Simulation summary

gaseous GaF3(NCMe), name: (acetonitrile)trifluorogallium by ωB97M-V without VV10//ωB97X-D3(BJ) → μ 9.92 D
alpha-quartz SiO2, (C_Si + Cu_i) complex, in the q = +1 charge state by DFT (r2SCAN) → average Bader charge of 2 Si atoms 3.6 Å from the defect center 3.26 e, average Bader charge of 2 Si atoms 3.7 Å from the defect center 3.25 e, Bader charge on a single Si atom at 4.1 Å from the defect centre 3.25 e
cyclo[C(CH(CH3)2)CH2CH2C(CH3)CHCH]/Ru(0001) adsorption system by rev-vdW-DF2 (remark: this method missed its lab check) → adsorption energy (negative values indicate binding) -2.48 eV, formation energy relative to CH4(g) and H2(g) 6.19 eV
Al2O3(0001) (α phase, clean surface), C atom (in CH3; bonded to 3 H, and to Al of the surface) of reacted AlMe2(OiPr) (split into C4H10AlO (on Al and O) and CH3 (on Al)), coverage 0.73 × 10¹⁴ cm⁻² by PBEsol ΔSCF on r2SCAN+rVV10 geometries (remark: its lab check passed, but had no case like this; other products may be lower) → E_B(C 1s) (adsorbate-free surface E_vac = 0, calibrated to one experimental line) 288.94 eV
the reaction Sc(acac)3(g) + 3 [AlCl3]2(g) + 6 H2(g) → Al3Sc(s) + 3 Al(acac)Cl2(g) + 12 HCl(g), acac: acetylacetonate by optB88-vdW//rev-vdW-DF2 (remark: this method missed its lab check, putting depositions too far uphill) → reaction energy from total electronic energies 14.24 eV, Gibbs reaction energy at 200 °C, all gases at 1 bar each 10.62 eV, Gibbs reaction energy at 300 °C, all gases at 1 bar each 9.88 eV, Gibbs reaction energy at 400 °C, all gases at 1 bar each 9.16 eV
low-density a-InGaZnO4 (ρ = 5.53 g/cm³), Ga atom (bonded to 5 O; 3.52 Å from the defect) at an O vacancy holding two H (charge +2; as one H on metal and a hydroxyl; the missing O was bonded to 1 In and 2 Ga; nearest metals Ga at 1.7 Å, In at 2.2 Å, Ga at 2.5 Å, Zn at 3.0 Å and Ga at 3.5 Å) by LAK on r2SCAN geometries (remark: such values missed their lab check; a learned potential made the glass) → ⁷¹Ga NMR quadrupolar coupling parameter C_Q -25.2 MHz
Cu [Fm-3m], self-supporting film (orientation (100), thickness 1.43 nm), thickness 8 ML, temperature 300 K, current direction [001] by PBEsol on rescaled r2SCAN geometries (remark: not checked against measurements) → ballistic conductance normalised to width 19.2 G₀/nm, Sharvin conductance per unit area 1.04 ×10¹⁵ S/m², (G_bal/A)/(G_bal/A)_bulk 0.934, electrical conductivity normalized to the bulk value for the same constant relaxation time 0.889
the reaction 2 Al(CH3)3(g) + MoO2I2(g) → Mo(s) + 2 AlI(g) + 2 CO(g) + H2(g) + 4 CH4(g) by ωB97M-V with measured sublimation enthalpies (remark: this method missed its lab check) → Δ_rH(298 K) 0.82 eV
the gas-phase reaction In(allyl)3 → In(allyl)2 + allyl by a collision-limit estimate on r2SCAN-D4//PBE0-D3(BJ) (remark: not checked against measurements) → maximum possible log10 k∞ at 200 °C, k∞ in s⁻¹ 3.2, maximum possible log10 k∞ at 300 °C, k∞ in s⁻¹ 6.1, maximum possible log10 k∞ at 400 °C, k∞ in s⁻¹ 8.1
wurtzite GaN [P63mc], N on Ga's site, charge +1, spin 1/2, about C3v symmetry, nucleus: Ga with 4 N at 1.95 to 1.97 Å, 5.57 Å from the atom with the most spin by r2SCAN on HSE06 geometries → ⁶⁹Ga quadrupole coupling constant 6.12 MHz, Voronoi spin population of the atom 0.000 electrons
Si, Pd_Si defect, total spin moment of 0 μB in the 0 charge state and 1 μB in the -1 charge state by HISS + one-dimensional multiphonon theory with HSE06 coupling (remark: the spin is unsure; the carrier changes its orbital on the way; from an extrapolated curve; such values missed their lab check badly, and real capture can be far faster) → electron capture cross-section σ_n at 300 K via direct multiphonon emission, defect charge q = 0 before capture 1.6e-17 cm²
Ir(CO)3* + AlH3Cl* → IrH(CO)3* + AlH2Cl* on Ir(111) by RPBE//rev-vdW-DF2 (remark: this method puts whole depositions too far uphill; a bond is so stretched that an adsorbate may be little more than its pieces) → ΔE_rxn (species adsorbed separately) 0.17 eV